r²SCAN-D4//ωB97X-D3(BJ) run on gas-phase dissociative ionization e⁻ + MeCp → C5H4 (SMILES [C]1C=CC=C1) + CH3⁺ + 2 e⁻, parent molecule: methylcyclopentadienyl radical (remark: not checked against measurements) finished: thermochemical threshold energy at 0 K = 14.36 eV
transition-state theory on PBE0-D3(BJ) run on gas-phase reaction SbH2(OEt) → SbH3 + MeCHO (remark: not checked against measurements) finished: log10 of the high-pressure rate constant in s⁻¹ (200 °C) = -10.5, log10 of the high-pressure rate constant in s⁻¹ (300 °C) = -6.3, log10 of the high-pressure rate constant in s⁻¹ (400 °C) = -3.3
rev-vdW-DF2//r²SCAN+rVV10 run on bare TiN(100), reaction [C2H3O2]* + Ru(EtCp)(dmpd) → dmpd* + [C2H3O2]Ru(EtCp)* (Ru(EtCp)(dmpd) = (2,4-dimethylpentadienyl)(ethylcyclopentadienyl)ruthenium) at a full inhibitor layer of acetic acid (bound by AcOH → C2H3O2* + ½ H2; 5.6 per nm²), 1.78 nm² cell (remark: not checked against measurements; from a constrained structure, not a true saddle; its electronic state is in doubt) finished: activation barrier (from the adsorbed state) = 5.84 eV
B3LYP-D4/C-PCM with 12 explicit outer waters run on [MoO3(C3H4O3)]2- in aqueous media, trigonal bipyramidal, singlet, ligand bound by 1 alcohol O and 1 carboxyl O; ligand, in any protonation state: L-lactate finished: mean bond length from Mo to the ligand's alcohol O = 1.970 Å, mean bond length from Mo to the ligand's carboxyl O = 2.285 Å, mean bond length from Mo to oxo = 1.747 Å, number of hydrogen bonds donated to the outer waters = 0.00, number of hydrogen bonds accepted from the outer waters = 9
rev-vdW-DF2 run on atomic Si adsorbed on Al-terminated γ-TiAl(110) finished: net Bader charge on the adsorbate = -1.38 e, work function change on adsorption (one adsorbate per 1.37 nm²) = 0.16 eV, highest harmonic wavenumber of the adsorbate = 256 cm-1
ωB97M-V//PBE0-D3(BJ) run on the gas-phase reaction Hf(NEtMe)4 + HF → HfF(NEtMe)3 + HNEtMe (remark: not checked against measurements) finished: reaction enthalpy at 298 K = -126.0 kJ/mol, Gibbs energy of reaction at 298 K and 1 bar = -135 kJ/mol, Gibbs energy of reaction at 500 K and 1 bar = -143 kJ/mol, Gibbs energy of reaction at 700 K and 1 bar = -151 kJ/mol
DFT (PBEsol) run on Rh on Nb(100) in pseudomorphic registry (remark: the same calculation in r2SCAN+rVV10 missed its lab check on wetting) finished: energy per atom to add monolayer 1 from the unstrained bulk metal (negative if it wets) = -1.16 eV, energy per atom to add monolayer 2 from the unstrained bulk metal = 0.69 eV, energy per atom to add monolayer 3 from the unstrained bulk metal = 0.26 eV, change in surface energy from the first monolayer, against the bulk metal = -1.74 J/m², binding energy per atom of the first monolayer against free atoms (positive if bound) = 7.84 eV, energy per atom to bury the first monolayer under the substrate's top layer = 0.77 eV
ωB97M-V/SMD//B3LYP-D4 run on the aqueous oxidation of the Ga-P bond of GaCl2(H2O)-PH2 (a cluster model of GaP) by Br2, 3 further explicit waters, etchant at 1 mol/L, multistep oxidation (remark: this method missed its lab check; in ωB97M-V/SMD it lies below a neighboring minimum, so is no barrier from that side; includes the metal's uptake of water; the metal may hold too few waters) finished: Gibbs energy of the second transition state relative to the separated reactants (Ga-P breaks, 25 °C) = -147.8 kJ/mol
ωB97X-D3(BJ) run on reactant complex of the gas-phase protolysis MoO2Br2 + CH3CH(CH3)OH → MoO2(CH3CH(CH3)O)Br + HBr, S = 0 finished: H-Br distance (bond that the reaction forms) = 2.64 Å, H-Br Mayer bond order (bond that the reaction forms) = 0.00
r²SCAN+rVV10 run on α-cristobalite SiO2(101) precovered with 4.9 F/nm², with a further 3.7 HF/nm² adsorbed, A = 1.63 nm² per surface cell (remark: a rebuilt layer, which a real surface needn't reach) finished: highest occupied level of the slab's upper half (relative to vacuum) = -9.28 eV, lowest unoccupied level of the slab's upper half (relative to vacuum) = -2.50 eV
HSE06 (partly with r²SCAN force constants) + T-matrix and Boltzmann transport run on AlAs, Si at an interstitial site, charge state +2, free-carrier scattering neglected (remark: the same calculation in r2SCAN missed its lab check on dopants that give free carriers; the defect's scattering is probably a little low) finished: threshold defect concentration (lowering the lattice thermal conductivity at 300 K by 10%) = 1.7e+18 cm⁻³, threshold defect concentration (lowering the lattice thermal conductivity at 300 K by 50%) = 2.6e+19 cm⁻³
r²SCAN+rVV10//rev-vdW-DF2 run on MoF6 on Mo(110) with 5.3 preadsorbed NH per nm², lateral cell area: 1.12 nm² (remark: the same calculation in rev-vdW-DF2 missed its lab check on clean surfaces; the layer rearranges into a higher form than its reference, and a lower one may exist) finished: adsorption energy (negative if bound) = -3.34 eV, change in adsorption energy from the clean surface (positive if weaker) = 0.04 eV
ωB97M-V//ωB97X-D3(BJ) run on the gas-phase ion-pair formation e⁻ + nPrCOOH → CH3CH2CH2CO⁺ + OH⁻ + e⁻, parent molecule: butyric acid (remark: not checked against measurements) finished: thermochemical threshold energy at 0 K = 9.54 eV
a mean-field microkinetic model on optB88-vdW//rev-vdW-DF2 (worse than guessing on published processes) run on Ru deposited on Ru(0001) by thermal ALD with sequential pulses of Ru(C6H6)(tmm) and HCOOH, doses: 10 Pa for 2 s then 100 Pa for 10 s, with 5 s purges, tmm: trimethylenemethane (remark: this model missed its lab check; the model has no sink for the precursor's carbon, so any that stays limits growth; self-limited growth) finished: net Ru growth per cycle (400 °C) = 2.1 atoms/nm²
r²SCAN+rVV10 run on amorphous SiO2 (OH/Si = 1/6, modeled as Si36O75H6), reaction Si-O + NH3 → Si-NH2 + H-O of one molecule with one Si-O bond, one bond chosen for product stability, 1.62 Å long, coordination 4 O at the attacked Si and 2 Si at the leaving O, angle at that O 152° (remark: the glass is a bond-switching model) finished: zero-point correction to the energy of the molecule beside the bond before it reacts (relative to the free gas and the empty glass) = 0.10 eV, zero-point correction to the reaction energy (from the free gas and the empty glass) = 0.09 eV
RPBE//rev-vdW-DF2 run on reaction 5/6 TaSi2(s) + Ta(CH3)3Cl2(g) → 7/6 SiC(s) + 11/6 TaC(s) + 1/2 SiCl4(g) + 9/2 H2(g) (remark: this method missed its lab check, putting depositions too far uphill) finished: electronic reaction energy = 0.03 eV, reaction free energy with each gas at 1 bar (200 °C) = -2.59 eV, reaction free energy with each gas at 1 bar (300 °C) = -2.97 eV, reaction free energy with each gas at 1 bar (400 °C) = -3.35 eV
HSE06 ΔSCF on r²SCAN geometries run on amorphous oxide with a metal composition of In:Ga:Zn = 5:1:3, random atom, no defects introduced (remark: not checked against measurements; a learned potential made the glass) finished: core-level Ga 2p binding-energy shift (relative to its element's mean in the defect-free film, mean over 8 sites) = -0.04 eV, core-level Ga 2p binding-energy shift (relative to its element's mean in the defect-free film, lowest of 8 sites) = -0.53 eV, core-level Ga 2p binding-energy shift (relative to its element's mean in the defect-free film, highest of 8 sites) = 0.35 eV, scatter (1σ) of the core-level Ga 2p binding-energy shift (over 8 sites) = 0.29 eV, core-level In 3d binding-energy shift (relative to its element's mean in the defect-free film, mean over 8 sites) = -0.05 eV, core-level In 3d binding-energy shift (relative to its element's mean in the defect-free film, lowest of 8 sites) = -0.25 eV
r2SCAN meta-GGA run on cubic RuSi in Pm-3m, under [110] uniaxial tensile stress finished: stiffness of the softest long-wavelength acoustic wave (at 5% tensile strain) = 66.0 GPa
HSE06 on r²SCAN geometries run on amorphous In-Ga-Zn oxide (In:Ga:Zn = 3:1:2), Ga atom (bonded to 4 O; 2.71 Å from the defect) at interstitial H (charge -1; as a hydroxyl; nearest metals In at 2.6 Å, In at 2.6 Å, Ga at 2.7 Å, Zn at 2.8 Å and In at 3.1 Å) (remark: such values missed their lab check; a learned potential made the glass; it may ionize in a larger cell; metals trap two of the electrons, and in HSE06 such forms are almost never as stable as charge +1) finished: quadrupole coupling C_Q of ⁷¹Ga = -8.1 MHz
ωB97X-D3(BJ) run on the gas-phase reaction CH3CH2OH + cyclo[OSiH2OSiH2OSiH2] → CH3CH2OSiH2OSiH2OSiH2OH, second reactant: a molecular model of a siloxane ring of three Si; surface modeled: silica finished: Hirshfeld charge on the Si at the reaction site in the product = 0.48 e
PBEsol on HSE06 geometries run on monoclinic HfO2 in P21/c, Al on Hf's site next to N on O's site, charge +1, spin 1/2, on the O site with 3 Hf at a mean 2.08 Å, about C1 symmetry, nucleus: O with 3 Hf at 2.05 to 2.13 Å, 2.64 Å from the atom with the most spin (remark: this charge is never the stable one; the sign means little, as η is near 1) finished: quadrupole coupling eQVzz/h of ¹⁷O = -0.74 MHz
DFT (PBEsol) run on Ni2Si in Pnma, randomly placed Ni atoms on Si sites, 12.0 per 100 lattice sites, or 36% of the Si sites (remark: a cell changed shape, which a film might not allow) finished: root-mean-square displacement of the atoms from their lattice sites = 0.30 Å, largest principal strain against the perfect crystal at equal volume (in any cell, uncertain by up to 2 points) = 3.8 %
LAK with a full core hole on r²SCAN geometries run on amorphous In-Ga oxide (In:Ga = 1:1), O atom (neighbours Ga at 1.84 Å (which has 4 O), In at 2.08 Å (5 O), In at 2.10 Å (5 O)), defect-free, quenched sample 3, 1 eV broadening, energy scale calibrated to ZnO's measured peak (remark: not checked against measurements; a learned potential made the glass) finished: peak cross-section of the O K-edge absorption (1st of 4 peaks) = 0.80 Mb, peak cross-section of the O K-edge absorption (2nd of 4 peaks) = 0.80 Mb, peak cross-section of the O K-edge absorption (3rd of 4 peaks) = 0.92 Mb, peak cross-section of the O K-edge absorption (4th of 4 peaks) = 0.37 Mb
HSE06 on r²SCAN+rVV10 geometries run on polar orthorhombic (Pca21) Hf0.5Zr0.5O2 with Gd on 6.25% of the cation sites and Ta on 6.25% of the cation sites, stress-free, one quasi-random Hf14Zr14Gd2Ta2O64 cell, lowest unconstrained path found for polarization reversal in 32 formula units (remark: 4f levels left out) finished: computed band gap (at the transition state) = 5.53 eV
r²SCAN+rVV10 run on clean AlN(0001)-2×2 with Al adatoms, reaction C3H8(g) → CH(CH3)2* + H* (dissociative adsorption; CH(CH3)2 goes to the Al rest atom and H to the Al adatom) at an adatom and the nearest rest atom (bare Al and bare Al), 1.00 nm² cell finished: length of the new C-Al bond in the product = 2.07 Å, length of the new H-Al bond in the product = 1.74 Å
transition-state theory on rev-vdW-DF2 on r²SCAN+rVV10 geometries run on amorphous Si42C10O64 cell representing H-free SiOC with 9 at.% C, one H2O molecule (remark: not checked against measurements; the glass is a bond-switching model; may hold only below about 10^1 Pa; for the intact gas, which may also react with the glass; uncertain by an order of magnitude or more; a real film may be far more permeable; in some cells the gas only turns or shifts at the saddle, or the top is approximate, as no saddle converged) finished: log10 of the permeability in mol/(m s Pa) (dilute gas, 25 °C, median over 5 cells) = -19.2
DD-PBE0 on HSE06 geometries run on InGaZnO4 in P2/m, interstitial O, Ga and Zn ordered in rows, charge -1, spin 1/2, about Cs symmetry, nucleus: In with 7 O at 2.17 to 2.36 Å, 3.94 Å from the atom with the most spin (remark: this charge is never the stable one; the state is in doubt) finished: quadrupole coupling eQVzz/h of ¹¹⁵In = 183 MHz, net spin on the atom (in its Voronoi cell) = -0.001 electrons
DD-r²SCAN run on diamond cubic Si in Fd-3m, C on Si's site next to a vacancy of Si, net spin 0 μB at charge 0 and 1 μB at charge -1 (remark: the spin is unsure; may be a broken-symmetry spin state; such values missed their lab check) finished: vertical emission energy if radiative (electron capture at charge 0) = 0.42 eV, vertical photoionization energy (electron release from charge -1) = 0.64 eV, vertical emission energy if radiative (hole capture at charge -1) = 0.51 eV, vertical photoionization energy (hole release from charge 0) = 0.73 eV
r²SCAN+rVV10 on r²SCAN geometries run on additional aluminum atom in the amorphous AlN matrix, E_F = E_g/2 above the VBM (remark: not checked against measurements; a learned potential made the glass; an electronic state is unsure) finished: most stable charge state = 1 e
r²SCAN-D4//PBE0-D3(BJ) run on gas-phase reaction Pt(EtCp)Me3 → Pt(EtCp)Me2 + Me (remark: not checked against measurements) finished: bond dissociation enthalpy at 298 K = 200.6 kJ/mol
scalar-relativistic LDA run on Y + Pt system (two neutral atoms in free space), lowest electronic state found, head-on collision, vs. center-of-mass energy (remark: not checked against measurements; lacks spin-orbit coupling, which matters here) finished: distance of closest approach (at 1 eV) = 1.700 Å, distance of closest approach (at 3 eV) = 1.660 Å, distance of closest approach (at 10 eV) = 1.557 Å, distance of closest approach (at 30 eV) = 1.398 Å, distance of closest approach (at 100 eV) = 1.171 Å
RPBE run on Nb, diffusion of interstitial O, path: the lowest for long-range travel (remark: an unconfirmed saddle; the same calculation in PBEsol missed its lab check) finished: migration volume (positive if pressure raises the barrier) = 3.2 Å³, slope of the migration barrier with tensile biaxial strain in the (110) plane (minimum over orientations) = -31 meV/%, slope of the migration barrier with tensile biaxial strain in the (110) plane (maximum over orientations) = 10 meV/%, slope of the migration barrier with tensile strain under uniaxial stress along [100] (minimum over orientations) = -25 meV/%, slope of the migration barrier with tensile strain under uniaxial stress along [100] (maximum over orientations) = 20 meV/%